First-principles data

Task: estimate the PBEsol+D3(BJ) result for Zn3CdSe2STe [Pmm2] (remark: doubtful: it includes the strain energy of another functional's geometry).
Answer: formation energy from the elements -0.54 eV/atom

Q: What does DFT (PBEsol) give for Cs2NO8I [I-4m2] (remark: doubtful: it includes the strain energy of another functional's geometry)?
A: The formation energy from the elements is -0.54 eV/atom.

Q: What does DFT (PBE) give for Cu3Au-type PtNi3?
A: The formation energy from the elements is -0.08 eV/atom.

Task: estimate the PBE+D3(BJ) result for an isolated sheet of In3Ga3Se4Te2 [Cm] (1-layer-thick film).
Answer: formation energy from the elements -0.37 eV/atom

Q: What does LAK give for an isolated sheet of In5GaTe6 (remark: doubtful: it includes the strain energy of another functional's geometry)?
A: The formation energy from the elements is -0.45 eV/atom.

Task: estimate the r2SCAN meta-GGA result for Zr2TaTiSi8 [C222] (remark: doubtful: it includes the strain energy of another functional's geometry).
Answer: formation energy from the elements -0.49 eV/atom

Q: What does WC give for YAlO3 [R-3c]?
A: The formation energy from the elements is -3.61 eV/atom.
As measured, YAlO3 (perovskite, Pnma) has a formation enthalpy of -1813.4 kJ/mol (298 K).

Q: What does vdW-DF-C09 give for Ti4W2NbMoSi8 [Amm2]?
A: The formation energy from the elements is -0.41 eV/atom.

Task: estimate the DFT (PBE) result for Rh2CdSn [Fm-3m] (remark: doubtful: it includes the strain energy of another functional's geometry).
Answer: formation energy from the elements -0.20 eV/atom

Q: What does PET-MAD-S 1.6 (machine-learned potential) give for ScAlN2 [C2/m]?
A: The formation energy from the elements is -1.75 eV/atom.

Q: What does DFT (PBE) give for CoNi2Al3 [P-3m1] (remark: doubtful: it includes the strain energy of another functional's geometry)?
A: The formation energy from the elements is -0.59 eV/atom.

Q: What does PBEsol+D3(BJ) give for RbNaLi2O2 [Pmn21] (remark: doubtful: it includes the strain energy of another functional's geometry)?
A: The formation energy from the elements is -1.47 eV/atom.

Task: estimate the DFT (PBEsol) result for Na4SiGeS4O2 [Cm] (remark: doubtful: it includes the strain energy of another functional's geometry).
Answer: formation energy from the elements -1.35 eV/atom

Task: estimate the PET-MAD-S 1.6 (machine-learned potential) result for Ta3Nb [Fm-3m].
Answer: formation energy from the elements 0.00 eV/atom

Q: What does MACE-MPA-0 (machine-learned potential) give for HfSeTe [P3m1] (remark: doubtful: it includes the strain energy of another functional's geometry)?
A: The formation energy from the elements is -1.08 eV/atom.

Task: estimate the r2SCAN meta-GGA result for FePdSn4 [I422] (remark: doubtful: it includes the strain energy of another functional's geometry).
Answer: formation energy from the elements -0.01 eV/atom